Compound & Case & Method & Remark & Result \\
\hline
silicon (100) surface in the 2×1 reconstruction with one fluorine atom at each end of every dimer & etch step (*Si)2(*SiF)Si• + FNO(g) → (*Si)2(*SiF)SiF + NO(g) (the dangling bond taking F from FNO), simulation box with 1.18 nm² in-plane area & r²SCAN+rVV10 & other bonds change too & vibrational zero-point energy of the separated products relative to that of the separated reactants 0.00 eV \\
SiO2 in the amorphous state & reaction Si-O + NH3 → Si-NH2 + H-O of one molecule with one Si-O bond, one bond chosen as representative, 1.63 Å long, coordination 4 O at the attacked Si and 2 Si at the leaving O, angle at that O 125° & r²SCAN+rVV10 & a learned potential made the glass; other bonds change too & zero-point energy correction to the reaction energy (relative to the free gas and the empty glass) 0.14 eV \\
otherwise bare Si(001)-(2×1) with one Ge atom immediately beneath the site & reaction SiH2* → SiH* + H* (decomposition of an adsorbed fragment; the group's H moves to a surface Si atom that is bonded to its site) bridging neighbouring atoms of two dimers in one row (Si and Si), slab model with a 2.36 nm² lateral cell & r²SCAN+rVV10 & a state with two lone dangling bonds may have a lower, spin-polarized form & zero-point vibrational energy (ZPVE) correction to the reaction energy -0.04 eV \\